Computed values

| compound | system | functional | remark | result |
|---|---|---|---|---|
| amorphous Si₃N₄ surface with 4.3 NH₂ nm⁻² and 4.3 NH nm⁻² | dichlorobis(cyclopentadienyl)hafnium adsorbed on a full inhibitor layer of acetic acid (bound by AcOH + NH2* → C2H3O2* + NH3; 4.3 per nm²), in-plane cell area 1.16 nm², pressure of the gas 10 Pa | transition-state theory on optB88-vdW//r2SCAN+rVV10 | not checked against measurements; one patch of a glass that a learned potential made; the slab has a lower form; with estimated vibrations | log10 of the fractional coverage of physisorbed or chemisorbed intact molecules in equilibrium with the gas at 250 °C, not counting reactions -3.9 |
| OH-terminated amorphous SiO₂ (4.1 OH nm⁻²) | tetrakis(dimethylamido)zirconium adsorbed, in-plane cell area 1.45 nm², pressure of the gas 10 Pa | transition-state theory on optB88-vdW//r2SCAN+rVV10 | not checked against measurements; one patch of a glass that a learned potential made; the slab has a lower form | log10 of the fractional coverage of physisorbed or chemisorbed intact molecules in equilibrium with the gas at 250 °C, not counting reactions -2.8 |
| clean ruthenium (0001) surface | trihydrido(trimethylamine)aluminium adsorbed on a full inhibitor layer of aniline (bound by aniline → C6H6N* + ½ H2; 1.9 per nm²), less one molecule per cell,, in-plane cell area 1.57 nm², pressure of the gas 10 Pa | transition-state theory on r2SCAN+rVV10 | not checked against measurements; with estimated vibrations | log10 of the fractional coverage of physisorbed or chemisorbed intact molecules in equilibrium with the gas at 250 °C, not counting reactions 0.0 |
| clean tungsten (110) surface | tetrakis(dimethylamido)hafnium adsorbed on a full inhibitor layer of butanoic acid (bound by nPrCOOH → C4H7O* + O* + ½ H2; 4.0 per nm²), less one molecule per cell,, in-plane cell area 1.48 nm², pressure of the gas 10 Pa | transition-state theory on rev-vdW-DF2//r2SCAN+rVV10 | not checked against measurements; with estimated vibrations | log10 of the fractional coverage of physisorbed or chemisorbed intact molecules in equilibrium with the gas at 250 °C, not counting reactions -5.6 |
| OH-terminated amorphous Ta₂O₅ (4.7 OH nm⁻²) | acetic acid adsorbed, in-plane cell area 1.27 nm², pressure of the gas 10 Pa | transition-state theory on ωB97M-V//r2SCAN+rVV10 | not checked against measurements; one patch of a glass that a learned potential made; the slab has a lower form | log10 of the fractional coverage of physisorbed or chemisorbed intact molecules in equilibrium with the gas at 250 °C, not counting reactions -0.1 |
| OH-terminated amorphous HfO₂ (6.7 OH nm⁻²) | (tert-butyl)(dimethylamino)dimethylsilane adsorbed, in-plane cell area 1.19 nm², pressure of the gas 10 Pa | transition-state theory on rev-vdW-DF2//r2SCAN+rVV10 | not checked against measurements; one patch of a glass that a learned potential made | log10 of the fractional coverage of physisorbed or chemisorbed intact molecules in equilibrium with the gas at 250 °C, not counting reactions -6.7 |
| clean copper (111) surface | H2 adsorbed on a full inhibitor layer of pyrrole (bound by pyrrole → C4H4N* + ½ H2; 4.0 per nm²), in-plane cell area 1.48 nm², pressure of the gas 10 Pa | transition-state theory on optB88-vdW//r2SCAN+rVV10 | r2SCAN+rVV10 missed its lab check on layers' densities and losses | log10 of the fractional coverage of physisorbed or chemisorbed intact molecules in equilibrium with the gas at 250 °C, not counting reactions -6.8 |
| OH-terminated amorphous Al₂O₃ (7.2 OH nm⁻²) | MoCl5 adsorbed on a full inhibitor layer of pivalic acid (bound by tBuCOOH + OH* → C5H9O2* + H2O; 3.6 per nm²), less one molecule per cell,, in-plane cell area 1.11 nm², pressure of the gas 10 Pa | transition-state theory on r2SCAN+rVV10 | not checked against measurements; one patch of a glass that a learned potential made; the slab has a lower form; with estimated vibrations | log10 of the fractional coverage of physisorbed or chemisorbed intact molecules in equilibrium with the gas at 400 °C, not counting reactions -7.7 |
| clean molybdenum (110) surface | MoO2Cl2 adsorbed on a full inhibitor layer of chlorotrimethylsilane (bound by SiMe3Cl → SiC3H9* + Cl*; 2.0 per nm²), in-plane cell area 1.54 nm², pressure of the gas 10 Pa | transition-state theory on rev-vdW-DF2//r2SCAN+rVV10 | not checked against measurements; the inhibitors move aside, over an unknown barrier; with estimated vibrations | log10 of the fractional coverage of physisorbed or chemisorbed intact molecules in equilibrium with the gas at 400 °C, not counting reactions 0.0 |
| clean TiN(100) surface | (benzene)(1,3-cyclohexadiene)ruthenium adsorbed on a full inhibitor layer of bis(dimethylamino)dimethylsilane (bound by SiMe2(NMe2)2 → SiC4H12N* + C2H6N*; 1.1 per nm²), in-plane cell area 1.78 nm², pressure of the gas 10 Pa | transition-state theory on r2SCAN+rVV10 | not checked against measurements; its electronic state is in doubt; with estimated vibrations | log10 of the fractional coverage of physisorbed or chemisorbed intact molecules in equilibrium with the gas at 250 °C, not counting reactions -7.6 |